{"compound": "free-standing (0001) film of 12 cation layers cut from layered hexagonal (P63/mmc) AlN", "system": "3.3 x 3.3 x 4.1 Å reference cell for hkl, uncovered surfaces", "method": "r2SCAN+rVV10", "remark": "not checked against measurements", "mean bond length of N bound to 4 cations (at the surface) [Å]": 1.95, "mean Bader charge of N bound to 4 cations (at the surface) [e]": -2.40}
{"compound": "isolated slab with 5 metal-atom layers built from bulk P42/nmc Hf0.5Zr0.5O2 in the (101) orientation", "system": "planes indexed in a 3.6 × 3.6 × 5.2 Å lattice, alternating hafnium and zirconium planes, NH replacing oxygen at 4 site(s) per 45 Å² on each face", "method": "r2SCAN+rVV10", "remark": "not checked against measurements; sensitive to the arrangement of H", "mean bond length of N bound to 4 cations (at the face with the lower vacuum level) [Å]": 2.12, "mean Bader charge of N bound to 4 cations (at the face with the lower vacuum level) [e]": -1.67, "mean bond length of NH2 bound to 2 cations (at the face with the lower vacuum level) [Å]": 2.34, "mean Bader charge of NH2 bound to 2 cations (at the face with the lower vacuum level) [e]": -0.66, "mean bond length of O bound to 3 cations (at the face with the lower vacuum level) [Å]": 2.15, "mean Bader charge of O bound to 3 cations (at the face with the lower vacuum level) [e]": -1.34}
{"compound": "unsupported 8-cation-layer (101) slab cleaved from ferroelectric o-ZrO2 (Pca21)", "system": "polar c axis, 1 O replaced by N on the positive surface and 1 by F on the negative surface per 37 Å² cell", "method": "r2SCAN+rVV10", "remark": "not checked against measurements", "mean bond length of N bound to 4 cations (inside the film) [Å]": 2.11, "mean Bader charge of N bound to 4 cations (inside the film) [e]": -1.61}